Simulation summary

When Ta4CN in #12 is calculated with r2SCAN, the rms vibrational amplitude of Ta in the a direction at 298 K is 0.049 Å, the rms displacement of Ta along the b axis at 298 K is 0.051 Å, the rms thermal displacement of Ta atoms parallel to c at 298 K is 0.051 Å, the rms vibrational amplitude of C in the a direction at 298 K is 0.060 Å, the rms displacement of C along the b axis at 298 K is 0.057 Å and the rms thermal displacement of C atoms parallel to c at 298 K is 0.058 Å.
When Ag2MgTiSe4 in #82 is calculated with r²SCAN and r²SCAN+rVV10, the static relative permittivity is 10.6.
When Ba3YB9O18 in #176 is calculated with r2SCAN, the E_form is -2.94 eV atom⁻¹.
When In2MoSbO8 in Cmmm is calculated with r²SCAN+U, the vibrational free energy at 50 K is 69 meV/atom, the vibrational free energy at 100 K is 68 meV/atom, the vibrational free energy at 200 K is 60 meV/atom, the vibrational free energy at 298 K is 44 meV/atom, the vibrational free energy at 600 K is -39 meV/atom and the vibrational free energy at 1000 K is -203 meV/atom.